CoTiSi (Pnma), -2% uniaxial strain along [100] by DFT (r2SCAN) -> electronic DOS in a window of about ±0.4 eV centered on the Fermi energy 0.727 states/eV per atom, strain energy 4.562 meV per atom, uniaxial stress (tension positive) -5.276 GPa
Sn3Ag4Se8 (R-3m), -2.4% biaxial strain in the (11-20) plane by DFT (LDA) -> electronic DOS in a window of about ±0.4 eV centered on the Fermi energy 0.321 states/eV per atom
Mo2TiWTe8 (Imm2) by rev-vdW-DF2 -> electronic DOS in a window of about ±0.4 eV centered on the Fermi energy 0.459 states/eV per atom
Al5Mn2Sc (I4/mmm) by TM -> electronic DOS in a window of about ±0.4 eV centered on the Fermi energy 0.426 states/eV per atom, largest atomic spin magnetic moment 2.511 Bohr magnetons